Compound & Space group & System & Method & Remark & Result \\
\hline
monoclinic AgZnInTe$_{3}$ & Cm & mobile electrons & r²SCAN + SOC & The undoped crystal's own electrons and holes change the coefficient by 10 μV/K or more up to 10¹⁸ per cm³ at 900 K, and the second set's often at heavier doping and lower temperature too. Those values hang on the gap, and on giving electrons and holes the same relaxation time. r2SCAN usually makes a gap too narrow. HSE06 gives these bands a gap of 0.87 eV & Seebeck coefficient at 600 K (doping 1e+18 per cm³) -275 μV/K; Seebeck coefficient at 600 K (doping 1e+19 per cm³) -126 μV/K; Seebeck coefficient at 600 K (doping 1e+20 per cm³) -96 μV/K \\
MgB2C2 & Pnnm & electrons & HSE06 + SOC & - & Seebeck coefficient at 600 K (doping 1e+18 per cm³) -676 μV/K; Seebeck coefficient at 600 K (doping 1e+19 per cm³) -478 μV/K; Seebeck coefficient at 600 K (doping 1e+20 per cm³) -286 μV/K; Seebeck coefficient at 600 K (doping 1e+21 per cm³) -136 μV/K \\
monoclinic Cu$_{2}$ZrTe$_{2}$Se & C2/m & mobile electrons & r²SCAN + SOC & The undoped crystal's own electrons and holes change the coefficient by 10 μV/K or more up to 10¹⁸ per cm³ at 300 K, up to 10¹⁹ at 600 K and up to 10²⁰ at 900 K, and the second set's often at heavier doping and lower temperature too. Those values, of which some even have their sign reversed, hang on the gap, and on giving electrons and holes the same relaxation time. r2SCAN usually makes a gap too narrow. HSE06 gives these bands a gap of 0.60 eV & Seebeck coefficient at 600 K (doping 1e+18 per cm³) 58 μV/K; Seebeck coefficient at 600 K (doping 1e+19 per cm³) -170 μV/K; Seebeck coefficient at 600 K (doping 1e+20 per cm³) -208 μV/K; Seebeck coefficient at 600 K (doping 1e+21 per cm³) -46 μV/K \\
orthorhombic RuC$_{4}$O$_{4}$ & Ibam & holes & HSE06 + SOC & - & Seebeck coefficient at 600 K (doping 1e+18 per cm³) 729 μV/K; Seebeck coefficient at 600 K (doping 1e+19 per cm³) 531 μV/K; Seebeck coefficient at 600 K (doping 1e+20 per cm³) 332 μV/K; Seebeck coefficient at 600 K (doping 1e+21 per cm³) 133 μV/K \\